Calculated properties

r2SCAN predicts that F5 O1 Sr1 Ta1 in Pmmn has an electronic permittivity by r2SCAN of 2.85.